## monoclinic TaVMoO<sub>8</sub> (Cm, No. 8), -1.5% biaxial strain in the (010) plane
PBEsol results
calculated band-gap energy: 1.1 eV

## MoVS2Te2 (P3m1), +1.5% uniaxial strain along [1-100]
r²SCAN+D3(BJ) results
magnetic moment per atom: 0.2 μB per atom

## tetragonal Ba<sub>2</sub>CaWS<sub>6</sub> (I4/m, No. 87), -3% biaxial strain in the (001) plane, other dimensions held
PBEsol results
mean NN distance: 2.516 Å
d<sub>min</sub>(S–first shell): 2.325 Å
maximum first-shell bond length around sulfur: 2.411 Å

## MnNiO2 (I41/amd)
PBEsol results
magnetic moment per atom: 1.5 μB per atom

## rhombohedral Zn<sub>2</sub>SnSiO<sub>6</sub> (R3, No. 146)
PBEsol results
average electron effective mass: 0.26 m₀

## CaMgMn2Bi4 (Pmm2), at 4 GPa
PBEsol results
cell volume per atom: 23 Å^3/atom

## Pb2FeCoO6 (Fm-3m)
PET-OMat-S (machine-learned potential) results
softest optical mode frequency at q = 0 (negative if unstable): -176.9 cm^-1

## monoclinic Rb<sub>2</sub>NaAgTi<sub>2</sub>O<sub>6</sub> (C2, No. 5), +2.25% shear strain between [001] and [010]
LDA results
calculated band-gap energy: 2.2 eV

## triclinic W<sub>3</sub>Mo (P-1, No. 2)
PBEsol results
calculated band-gap energy: 0.0 eV

## HfZrN2 (P-6m2), -1% biaxial strain in the (0001) plane
rSCAN results
remark: doubtful
⟨v<sub>F</sub>⟩: 4.872 10⁵ m/s

## orthorhombic Li<sub>2</sub>PbIn (Pmmm, No. 47), P4/mmm order with 33% unlike pairs
PBE results
ρ: 6.543 g cm⁻³
mean NN distance: 3.013 Å

## tetragonal ZnHgCl<sub>4</sub> (P-4m2, No. 115)
PET-OMat-S+D3(BJ) (machine-learned potential) results
remark: without LO-TO splitting
ω<sub>max</sub>(Γ): 278 cm^-1

## trigonal CoZnO<sub>2</sub> (P3m1, No. 156)
PBEsol results
cell volume per atom: 11 Å^3/atom

## orthorhombic GaAlPBi (Ima2, No. 46)
PBE results
calculated band-gap energy: 0.0 eV

## Zr3Si3N8 (R3)
PBE results
cell volume per atom: 12 Å^3/atom

## trigonal Ga<sub>2</sub>CS (P3m1, No. 156), +1% biaxial strain in the (0001) plane
LDA results
cell volume per atom: 16 Å^3/atom